Formula & Case & Theory & Remark & Energy (enthalpy) relative to AbbA BccB stacking [meV per unit cell] & Interlayer spacing between the facing atomic planes [Å] & Electrostatic potential step (vacuum above minus below) [mV] \\
\hline
a parallel bilayer of GaSe with its upper layer shifted 1/6 of the cell's long diagonal from AbbA AbbA stacking & under a vertical pressure of 8 GPa, sites lettered from the bottom, anions in capitals, AbbA BccB is at 1/3 & r²SCAN+rVV10 & not checked against measurements & 237.51 & 2.914 & -14.4 \\